First-principles data

Formula, System, Functional, Remark, Result
clean InP(110) surface after uptake of 2.7 I atoms/nm², "removal of one surface atom as InI3(g), 1.47 nm² cell", RPBE//r2SCAN+rVV10, "not checked against measurements; a rebuilt layer, which a real surface needn't reach; an upper bound", "removal energy at the easiest site found, with any ligands taken from the surface 2.74 eV"
gas-phase dissociation CrCp(OH) → Cr(OH) + Cp, -, PBE0-D3(BJ)//ωB97X-D3(BJ), not checked against measurements, bond dissociation energy (BDE) at 0 K 3.18 eV
CO₂* → CO* + O* over Ir(211) with a CO precoverage of 7.3 per nm², 1.09 nm² cell, harmonic transition-state theory on RPBE//rev-vdW-DF2, "the layer rearranges into a higher form than its reference, and a lower one may exist; the layer has a lower arrangement that the search missed; the barrier may be too high, as the path starts above the reactants' lowest state; counts from the reactant's rearranged layer", "log10 k_b (s⁻¹ per site, unit coverages) at 300 °C -1.9"
gas-phase dissociation ScH(OiPr)2⁻ → ScH(OiPr) + OiPr⁻, -, ωB97M-V//ωB97X-D3(BJ), not checked against measurements, dissociation energy at 0 K 3.71 eV